First-principles data

When the reaction [C4H7O]* + Mo(cht)(CO)3 → [C4H7O]Mo(cht)(CO)2* + CO (Mo(cht)(CO)3 = tricarbonyl(cycloheptatriene)molybdenum) at a full inhibitor layer of butanal (bound by butanal → C4H7O* + ½ H2; 5.6 per nm²), less one molecule per cell, on clean TiN (100) facet (1.78 nm² cell, gas at 10 Pa) is calculated with transition-state theory on rev-vdW-DF2//r2SCAN+rVV10 (remark: not checked against measurements; a spectator ligand has slipped on or left its metal; from a constrained structure, not a true saddle; its electronic state is in doubt; with estimated vibrations), the Arrhenius activation energy of the reaction from the adsorbed state (250 °C) is 2.05 eV and the log10 of the rate constant of the reaction from the adsorbed state in s⁻¹ (250 °C) is -8.9.

When the aqueous conversion of [In(C2H5O7P2)(OH)(H2O)3]⁻ (octahedral, singlet, ligand bound by 2 phosphoryl O, protonated at alcohol O and phosphoryl O) to [In(C2H5O7P2)(OH)(H2O)2]⁻ (octahedral, singlet, ligand bound by 3 phosphoryl O, protonated at alcohol O and phosphoryl O) (balanced by liquid water; ligand, in any protonation state: 1-hydroxyethane-1,1-diphosphonate) is calculated with PBE0-D3(BJ)/SMD//B3LYP-D4 with no outer waters (remark: not checked against measurements), the standard Gibbs energy change at 25 °C is 21.1 kJ/mol.

We ran r2SCAN ΔSCF on r2SCAN+rVV10 geometries on an N atom (bonded to 3 C; one of 2 alike) of intact adsorbed 1,3-dimethylimidazol-2-ylidene on Cl-terminated Si(100)-(2×1) (one Cl per dimer atom) (coverage 0.85 per nm²) (remark: not checked against measurements; a bond of the surface opens) and found that its initial-state part of the N 1s shift (relative to N bonded to 3 C in gaseous IMe) is 2.89 eV.

When gaseous IrO2⁻ (singlet, anion of: iridium dioxide) is calculated with ωB97X-D3(BJ), the Ir-O distance (center to ligand) is 1.706 Å and the O-Ir-O angle is 179 degrees.

We ran ωB97M-V//ωB97X-D3(BJ) on the gas-phase dissociative electron attachment e⁻ + InMePh → InPh + CH3⁻ (remark: not checked against measurements) and found that its thermochemical threshold energy at 0 K is 1.04 eV.

We ran r2SCAN+rVV10 on the reaction O-H* + HfCp(OMe)3 → O-Hf(OMe)3* + CpH (HfCp(OMe)3 = (cyclopentadienyl)trimethoxohafnium) on methylated a-SiO2 slab modeling SiOCH, bearing 2.8 Si-CH3 groups and 1.4 OH groups per nm² (1.45 nm² cell) (remark: this method missed its lab check on barriers; one patch of a glass that a learned potential made; the slab may have a lower form) and found that its activation barrier (from the adsorbed state) is 1.00 eV and its transition-state energy (relative to the separated reactants) is -0.14 eV.

We ran transition-state theory on ωB97M-V//r2SCAN+rVV10 on the reaction O-H* + Si3H8 → O-SiH2(SiH3)* + SiH4 on amorphous Si2N2O functionalized with NH2 at 1.7/nm², OH at 3.4/nm² and NH at 3.4/nm² (1.18 nm² cell, gas at 10 Pa) (remark: r2SCAN+rVV10 missed its lab check on sticking probabilities; its edge-sharing tetrahedra may be unusually reactive; one patch of a glass that a learned potential made; the slab has a lower form; with estimated vibrations) and found that its log10 of the net rate per site in s⁻¹, ignoring competing reactions (150 °C) is -13.8, its log10 of the net rate per site in s⁻¹, ignoring competing reactions (250 °C) is -11.4, its log10 of the net rate per site in s⁻¹, ignoring competing reactions (350 °C) is -9.8 and its log10 of the net rate per site in s⁻¹, ignoring competing reactions (450 °C) is -8.6.

We ran transition-state theory on r2SCAN+rVV10 on tetrakis(ethylmethylamido)hafnium adsorbed on a full inhibitor layer of ethanol (bound by EtOH → C2H5O* + ½ H2; 4.7 per nm²), less one molecule per cell, on bare (111) face of copper (1.48 nm² cell, gas at 10 Pa) (remark: not checked against measurements; with estimated vibrations) and found that its log10 of the equilibrium fractional coverage by the intact molecule, ignoring reactions (250 °C) is -8.2.

We ran DFT-r2SCAN on LiTaO3 (R3c) (LiNbO3-type structure, in compression along [2-1-10], other stresses relaxed) and found that its transverse strain (along [01-10], at 12% compressive strain) is 3.6 %, its transverse strain (along [01-10], at 14% compressive strain) is 4.7 %, its transverse strain (along [01-10], at 15.4% compressive strain) is 5.9 %, its transverse strain (along [01-10], at 16% compressive strain) is 6.4 %, its transverse strain (along [01-10], at 17% compressive strain) is 7.3 % and its transverse strain (along [01-10], at 18% compressive strain) is 8.6 %.

We ran r2SCAN+rVV10 on butanal adsorbed on hydroxylated monoclinic ZrO2(-111), with 4.5 bridging OH per nm² (coverage 0.75 per nm², intact) (remark: a bond of the surface opens) and found that its shortest bond from adsorbate O to surface Zr is 2.05 Å, its shortest bond from adsorbate C to surface O is 1.49 Å, its largest change in C-O bond length on adsorption is 0.152 Å, its largest change in C-C bond length on adsorption is 0.022 Å and its largest change in C-H bond length on adsorption is -0.018 Å.

When the reaction H* + H* → H2(g) (recombinative desorption) at neighbouring atoms of two dimers in one row (Si-H and Si-H) on otherwise adsorbate-free Si(001) 2×1 surface with one Ga atom in the subsurface directly under the adsorption site (2.36 nm² cell) is calculated with r2SCAN+rVV10 (remark: a bare dimer is flat rather than buckled in some state; other bonds change too), the zero-point correction to the reaction energy (to the separated products) is -0.16 eV.

When antipolar orthorhombic (Pbca) Hf0.5Zr0.5O2 with Ga on 3.12% of the cation sites and Ta on 3.12% of the cation sites (stress-free, one quasi-random Hf15Zr15GaTaO64 cell) is calculated with r2SCAN+rVV10, the effective coordination number of Ta is 6.7, the mean bond length of Ta is 2.048 Å, the effective coordination number of O is 3.4 and the mean bond length of O is 2.131 Å.